formula & symmetry & case & theory & remark & E$_{vac}$ − E$_{F}$ [eV] \\
\hline
Mn-Co compound Mn$_{5}$Co & #189 & (10$\bar{1}$0) surface plane, film thickness 14.7 Å & vdW-DF3-opt2 & - & 4.6 \\
Ti-Pd compound TiPd & - & (100) film, thickness ~11 Å, Pt replacing the outermost Pd atoms & r2SCAN & - & 4.1 \\
Ta-Ir-Zn compound TaIrZn$_{2}$ & #119 & (100) surface plane, film thickness 8.3 Å & r2SCAN & - & 4.7 \\
TiW2 & I4/mmm & (101) surface, 11.9 Å film & HSE06 & - & 4.0 \\
TaRuO4 & I41md & (100) surface, 10.2 Å film & PBEsol & doubtful & 5.6 \\
HfNiAuAl & P-3m1 & (10-10) surface, 3.7 Å film & r2SCAN+rVV10 & - & 3.9 \\
Sr-Ag-Zn compound Sr$_{5}$AgZn$_{4}$ & #123 & (110) surface plane, film thickness 5.4 Å & N12 & - & 2.3 \\
Nb-Mo-Cu compound Nb$_{5}$Mo$_{4}$Cu & #123 & (110) surface plane, film thickness 9.1 Å & r2SCAN & - & 4.5 \\